When a C atom (in C2H4O2; bonded to 2 O and C, and to Si of the surface) of reacted acetic acid (inserted into a surface Si-Si bond) on Si(100)-(2×1) with two H atoms per dimer, one at each end (coverage 0.85 per nm²) is calculated with HSE06 ΔSCF on r²SCAN+rVV10 geometries (remark: other products may be lower), the core-level C 1s binding energy (from the vacuum level of the adsorbate-free surface, calibrated to one measured line) is 292.06 eV.

When the band of the Si-O stretch of OH bonded to Si (mixed with the motion of the slab's own bonds; the 3rd highest in wavenumber of 3 such; one mode per cell) at the reacting site after the step O-H* + Si(nPr)(OMe)3 → O-Si(nPr)(OMe)2* + MeOH on α-cristobalite SiO2(101) surface with 4.9 single silanol groups per nm² (1.6 nm² cell) is calculated with r²SCAN+rVV10 (remark: not checked against measurements; the product may have lower forms), the infrared intensity (per cell, field normal to the surface) is 29 km/mol.

When the reaction Ga (second layer) + Si (top layer) → Ga (top layer) + Si (second layer) (direct exchange between the top two layers; the two bonded atoms swap places directly, with no adatom or vacancy to help) on clean Si(001)-2×1, strained by −1.5% in its plane (2.29 nm² cell) is calculated with rev-vdW-DF2//r²SCAN+rVV10 (remark: not checked against measurements; its electronic state is in doubt), the activation barrier (from an intermediate) is 0.88 eV and the reverse barrier is 1.36 eV.

When the gas-phase dissociation GeH3(tBu) → GeH3 + tBu is calculated with ωB97M-V//ωB97X-D3(BJ) (remark: not checked against measurements), the bond dissociation energy at 0 K is 2.93 eV.

We ran HSE06 + one-dimensional multiphonon theory on Ge on N's site in beta-Si3N4 in P63/m (on the N site with 3 Si neighbours at a mean 1.74 Å, net spin 1 μB at charge -2 and 0 μB at charge -3) (remark: it has rearranged away from the named sites; one charge is never the lowest (negative U); the repulsion is overstated; such values missed their lab check badly, and real capture can be far faster) and found that its direct multiphonon capture cross-section at 300 K (electron capture at charge -2) is 5.7e-21 cm², its direct multiphonon capture cross-section at 150 K (electron capture at charge -2) is 6.1e-23 cm², its direct multiphonon capture cross-section at 450 K (electron capture at charge -2) is 6.3e-20 cm², its direct multiphonon capture coefficient at 300 K (electron capture at charge -2) is 7.9e-14 cm³/s and its activation energy of the capture cross-section near 300 K (electron capture at charge -2) is 0.16 eV.

We ran r²SCAN on interstitial H in amorphous InGaZnO4 of low density (5.53 g/cm³) (charge +1, as a hydroxyl whose O is bonded to Zn at 2.12 Å, In at 2.17 Å, In at 2.21 Å, with the next O 1.85 Å from H) (remark: a learned potential made the glass; this method's wavenumbers just missed their lab check) and found that its harmonic O-H stretch wavenumber is 3338 cm-1, its O-H bond length is 0.986 Å and its Bader charge of H is 0.61 e.

When an antiparallel bilayer of MgCl2 on H-MoTe2 in AbA CbA stacking (sites lettered from the bottom, anions in capitals, strained to a common lattice) is calculated with optB86b-vdW (remark: not checked against measurements), the electrostatic potential step (vacuum above minus below) is 187.7 mV, the interlayer shear mode of rigid layers is 14.3 cm-1 and the interlayer breathing mode of rigid layers is 33.3 cm-1.

When Mo at the Σ7 (21-30)[0001] symmetric tilt grain boundary in hcp Ru (substituting for Ru 2.7 Å from the boundary plane, one solute atom per 0.61 nm²) is calculated with r²SCAN (remark: this method missed its lab check), the segregation energy from a substitutional site in bulk Ru (negative if bound) is -0.26 eV.